Calculated properties

Within LDA, PdNiSi₂ in P4mm, no. 99 (remark: without LO-TO splitting) is found to have a top zone-centre optical mode of 400 cm-1.

Ir7Sn in Fm-3m was studied in r²SCAN, where its bulk modulus equals 330 GPa.

CdNa₂STe in P3m1, no. 156 was studied in PET-OMat-S (machine-learned potential), where its heat of formation equals -0.8 eV per atom.

Within PBEsol, Ac2HfN2S2 in I4/mmm is found to have an E_onset (α = 10 μm⁻¹) of 2.620 eV, a reflectivity at 589 nm of 27.54 %, a n(589 nm) of 3.185, an imaginary refractive index (589 nm) of 0.258, a n(193 nm) of 2.343 and an imaginary refractive index (193 nm) of 2.043.